tetragonal AlP in P4₂/mnm, tetragonal, -3% uniaxial deformation along [001] by r2SCAN -> E(ε) − E(0) 8.705 meV/atom, uniaxial normal stress (compression negative) -4.358 GPa
La4SnSe3 in I4/mmm, +1.6% uniaxial strain along [100] by MACE-MPA-0 (machine-learned potential) -> E(ε) − E(0) 3.133 meV/atom, uniaxial normal stress (compression negative) 2.024 GPa
B20 RuSi, +0.75% equibiaxial strain in (001) by SevenNet-0 (machine-learned potential) -> E(ε) − E(0) 0.691 meV/atom, average in-plane normal stress (+ tensile, − compressive) 1.134 GPa
GeSi3 in P3m1, -1.2% biaxial strain in the (0001) plane by mBEEF -> E(ε) − E(0) 5.017 meV/atom, average in-plane normal stress (+ tensile, − compressive) -3.204 GPa
ZnS in P3m1, +1% biaxial strain in the (10-10) plane by Stillinger-Weber (force field) -> E(ε) − E(0) 1.137 meV/atom, average in-plane normal stress (+ tensile, − compressive) 0.901 GPa
cubic Mn₂CoGa in F4̄3m, cubic, +2.4% equibiaxial strain in (111) by SevenNet-l3i5 (machine-learned potential) -> E(ε) − E(0) 6.912 meV/atom, average in-plane normal stress (+ tensile, − compressive) 3.869 GPa
rhombohedral Sr₂AsI in R3̄m, rhombohedral, +3% uniaxial deformation along [11̄00] by r2SCAN -> E(ε) − E(0) 5.080 meV/atom, uniaxial normal stress (compression negative) 1.506 GPa
M'-YTaO₄ in P2/c, monoclinic, -1% equibiaxial strain in (100) by PBEsol -> E(ε) − E(0) 2.138 meV/atom, average in-plane normal stress (+ tensile, − compressive) -2.874 GPa
β-HgS in F4̄3m, cubic, -0.5% uniaxial deformation along [001] by Stillinger-Weber (force field) -> E(ε) − E(0) 0.098 meV/atom, uniaxial normal stress (compression negative) -0.249 GPa
chalcostibite CuSbS₂, -2.4% uniaxial deformation along [010], cell otherwise fixed by PBEsol -> E(ε) − E(0) 4.217 meV/atom, uniaxial normal stress (compression negative) -2.881 GPa
trigonal InGaSe₂ in P3m1, trigonal, sheared by +4.5% between the [112̄0] and [0001] axes by PET-OMat-S+D3(BJ) (machine-learned potential) -> E(ε) − E(0) 1.559 meV/atom, shearing stress (τ) 0.379 GPa
rhombohedral Pb₅S₄Te in R3̄m, rhombohedral, (112̄0)-plane biaxial strain: +2%, cell clamped out of plane by r2SCAN -> E(ε) − E(0) 8.415 meV/atom, average in-plane normal stress (+ tensile, − compressive) 2.284 GPa